First-principles data

With HSE06 on r2SCAN geometries, we obtain for an O vacancy holding one H (charge 0; as H on metal; the missing O was bonded to 1 In, 1 Ga and 1 Zn; nearest metals Zn at 1.8 Å, In at 2.4 Å, Ga at 2.8 Å, In at 3.2 Å and Zn at 3.4 Å) in reduced-density amorphous InGaZnO$_4$ (ρ = 5.53 g cm⁻³) (remark: not checked against measurements; a learned potential made the glass; it may ionize in a larger cell; this form is never the stable one in HSE06) a standard deviation of the full EPR spectrum due to In, Ga and H hyperfine splittings of 626.9 mT, an overall ESR hyperfine broadening from In, Ga and H nuclei (standard deviation σ, single dominant nucleus excluded) of 13.8 mT and a spin delocalization (participation ratio, fraction of the ~170-atom cell) of 0.021.
Calculations on the reaction Mo(cht)(CO)3 → Mo(cht)(CO)2* + CO (Mo(cht)(CO)3 = tricarbonyl(cycloheptatriene)molybdenum) at a full inhibitor layer of acetic acid (bound by AcOH + OH* → C2H3O2* + H2O; 3.4 per nm²) on non-crystalline SiO$_2$ with 4.1 surface OH groups per square nanometer (1.45 nm² cell, gas at 10 Pa) with transition-state theory on optB88-vdW//r2SCAN+rVV10 (remark: not checked against measurements; a spectator ligand has slipped on or left its metal; a structure isn't fully relaxed; from a constrained structure, not a true saddle; one patch of a glass that a learned potential made; the slab has a lower form; with estimated vibrations) yield a decadic logarithm of the rate coefficient in s⁻¹ for reaction out of the adsorbed state at 250 °C of -8.4.